First-principles data

[rSCAN] Ag₆InSn (P4/mmm) (remark: doubtful): density of states within about 0.2 eV of the Fermi level = 0.330 states/eV per atom
[r2SCAN] Al: density of states within about 0.2 eV of the Fermi level = 0.368 states/eV per atom, shear modulus (Hill average) = 41.58 GPa, Young's modulus (Hill average) = 108.6 GPa, energy relative to the P63/mmc structure = -16.30 meV/atom, Poisson's ratio (Hill average) = 0.306, longitudinal speed of sound in a polycrystal = 7.256 km/s; vs measured: shear modulus = 25 GPa, Young's modulus = 68.9 GPa (wire), Poisson's ratio = 0.33 (cast), longitudinal speed of sound = 6374 m/s (isotropic, derived from tabulated elastic moduli)
[r2SCAN] AlB2-type TiB2 (P6/mmm): density of states within about 0.2 eV of the Fermi level = 0.127 states/eV per atom
[PBE] PtNiSi₂ (Pmc2₁), at 15 GPa: density of states within about 0.2 eV of the Fermi level = 0.208 states/eV per atom
[PBEsol] TiMoGe (R3m): density of states within about 0.2 eV of the Fermi level = 0.964 states/eV per atom, mean Fermi velocity = 2.981 10⁵ m/s
[LDA (VWN)] TiN: density of states within about 0.2 eV of the Fermi level = 0.404 states/eV per atom, mean Fermi velocity = 7.293 10⁵ m/s
[LDA] ordered Hf₀.₅Ti₀.₅Si (P2₁/m): density of states within about 0.2 eV of the Fermi level = 0.274 states/eV per atom
[PBE] Mn₃Sn (P6₃/mmc), -1% biaxial strain in the (0001) plane (remark: doubtful): density of states within about 0.2 eV of the Fermi level = 0.753 states/eV per atom, spin polarisation near the Fermi level = -3.32 %